Simulation summary

r2SCAN+rVV10 + transition-state theory with a kT/h prefactor predicts that a near-interface Si dangling bond backed by three Si, Al₂O₃ on Si(001) (0.5 Å into the Si from interface 2, the lower (001) face of Si against Al2O3, total charge 0, reaction: among the atoms of Si-Cl + H2O, a step that breaks Si-Cl, Al-O and O-H and forms Si-O, Al-Cl and O-H) (remark: one path at one site in one model; a more direct path may be much lower; the products have a lower arrangement; not checked against measurements) has a log10 of the ZPE-corrected reverse rate constant in s⁻¹ at 125 °C of -0.3 and a log10 of the ZPE-corrected reverse rate constant in s⁻¹ at 400 °C of 5.3.
r2SCAN+rVV10 gives one Ar atom in MgSiO₃ (amorphous) (at one cell's bottleneck, in a ring of 3 Mg, 3 Si and 6 O atoms, centred 2.03 Å from the nearest atom of the undisturbed glass, closest contact Ar to O 2.60 Å, at the transition state) (remark: a learned potential made the glass; bonds of the glass change; one of the path's saddles is unconfirmed, so the barrier may be too low; a lower path may be missing) a guest harm. vib. freq. (highest, glass fixed) of 250 cm^-1 and a 2nd highest harmonic frequency of the guest (host atoms fixed) of 200 cm^-1.
r2SCAN gives the Mn-O pair (Mn on Rh's site and interstitial O) in Rh (Fm-3m) (108-site supercell) (remark: not checked against measurements; only an order of magnitude, with no vibrational entropy) a log10 of the equilibrium association constant K = [XY]/([X][Y]) in dilute solution at 100 °C (pair and free-solute concentrations per host atom) of 8.9 and a log10 of the equilibrium association constant K = [XY]/([X][Y]) in dilute solution at 400 °C (pair and free-solute concentrations per host atom) of 5.2.
RPBE on rescaled r2SCAN geometries gives a free-standing [100] NW (diameter 0.92 nm) of Ru₂Al₃ (I4/mmm) (15 atoms per repeat, as Al9Ru6) a g(E_F), electronic density of states per atom at the Fermi level of 0.463 states/(eV atom).
RPBE//rev-vdW-DF2 predicts that the decomposition of surface-bound MoO₂F₂ to surface-bound MoO₂F and F on Mo(110) with 10.7 coadsorbed NH per nm² (1.12 nm² cell) (remark: the layer rearranges into a higher form than its reference, and a lower one may exist; the barrier may be too high, as the path starts above the reactants' lowest state) has a transition-state energy relative to the adsorbed reactant of 0.86 eV.
rev-vdW-DF2 gives the band of the rock of CH3 bonded to C (mixed with the twist of CH2 bonded to C and Zn; wag of CH2 bonded to C and Zn; the lower in wavenumber of 2 such; 2 modes per cell) at the reacting site after the step O-SiMe3* + ZnEt2 → O-ZnEt* + SiMe3Et (earlier: SiMe3(NMe2) binds at O-H and loses NMe2 as HNMe2) on hydroxyl-covered (0001) face of alpha-Al₂O₃ with 15.3 bridged OH groups/nm² (1.4 nm² cell) (remark: such values missed their lab check in r2SCAN+rVV10; the product may have lower forms) an intensity-weighted band centre (harmonic) of 915 cm^-1.
r2SCAN predicts that a Zn atom (bonded to 4 O; 3.35 Å from the defect) (the lower in coupling of 2 such) at an O vacancy (charge 0; the missing O was bonded to 2 In and 2 Zn; nearest metals In at 1.7 Å, Zn at 1.9 Å, Zn at 2.1 Å, In at 2.9 Å and Zn at 3.2 Å) in amorphous In-Zn oxide (In:Zn = 1:5) (remark: such values missed their lab check; a learned potential made the glass; it may ionize in a larger cell) has a zinc-67 quadrupolar coupling C_Q of 14.5 MHz and a quadrupolar asymmetry parameter η_Q of 0.56.
HSE06 on r2SCAN geometries predicts that rutile GeO₂:F (P42/mnm) with F_O on 3.12% of O sites, 2.2×10²¹ cm⁻³ (periodic array of neutral dopants, at the undoped r2SCAN lattice, no spin-orbit coupling) (remark: not checked against measurements) has a Fermi energy above the conduction band edge for jellium doping of the pure host to the same electron density of 1.657 eV.
r2SCAN with semicore states gives an O atom (bonded to 1 In and 2 Ga at 1.86 to 2.08 Å) in amorphous In-Ga-Zn-O (In:Ga:Zn = 2:1:2) (defect-free, quenched sample 6) (remark: such values missed their lab check; a learned potential made the glass) a ¹⁷O NMR quadrupolar coupling parameter C_Q of 5.58 MHz.
HSE06 ΔSCF on r2SCAN+rVV10 geometries gives a C atom (in C5H7O2; bonded to H and 2 C) of reacted acetylacetone (enol) (split into C5H7O2 (on Y) and H (on O)) on bare (111) slab of bixbyite-phase Y₂O₃ (coverage 0.52 per nm²) (remark: not checked against measurements; other products may be lower) a C 1s binding energy shift relative to C bonded to H and 2 C in gas-phase acetylacetone of -0.76 eV.
rev-vdW-DF2 predicts that the reaction CH₃CH₂I* → CH₂CH₂I* + H* on Ru(0001) precovered with 2.9 TMM per nm² (1.02 nm² cell, tmm: trimethylenemethane) (remark: this method missed its lab check on clean surfaces' barriers; an adsorbed state may be short-lived; further bonds break past the saddle) has a transition-state energy relative to the separately adsorbed products of 0.29 eV.
RPBE//rev-vdW-DF2 predicts that the dissociation of adsorbed CH₃CH₂CH₂ into adsorbed CH₃CHCH₂ and H on the Al/Ru-terminated RuAl(110) surface (remark: not checked against measurements) has a reaction energy with each species adsorbed separately of -0.41 eV.